DFT results

When the recoil ejection of Zn from the surface of bare zinc-blende ZnS(110) (Zn atom 0.56 Å below the topmost atom, with 3 Zn-S bonds to the surface, 7.413 eV recoil along the outward surface normal, 1.22 nm² cell, 0 K, single trajectory) is calculated with r2SCAN molecular dynamics, the Zn kinetic energy perpendicular to the surface at 125.52 fs is 0.40 eV and the Zn kinetic energy perpendicular to the surface at 180.72 fs is 0.24 eV.